HSE06//r2SCAN+rVV10 run on initially bare Si(111)-(2×2) adatom–rest-atom surface after adsorption of 2.0 HCl per nm², 1.53 nm² cell (remark: a rebuilt layer, which a real surface needn't reach; r2SCAN+rVV10 missed its lab check on level shifts) finished: energy of the highest occupied electronic state in the slab's upper half, with the vacuum level at zero = -5.66 eV, LUMO level of the upper half of the slab relative to vacuum = -4.04 eV
HSE06//r2SCAN+rVV10 run on initially bare Ge(100), with buckled dimers (p(2×2)), after adsorbing 6.3 HCl per nm², 1.28 nm² cell (remark: a rebuilt layer, which a real surface needn't reach; r2SCAN+rVV10 missed its lab check on level shifts) finished: energy of the highest occupied electronic state in the slab's upper half, with the vacuum level at zero = -6.35 eV, LUMO level of the upper half of the slab relative to vacuum = -4.42 eV